First-principles data

GGA-PBE predicts that SnSiGe$_2$O$_8$ (P2, monoclinic) (remark: doubtful: it includes the strain energy of another functional's geometry) has an enthalpy of mixing ΔH$_{mix}$ from the P2 end members SnGe$_3$O$_8$ and SnSi$_3$O$_8$ of -7.305 meV per atom.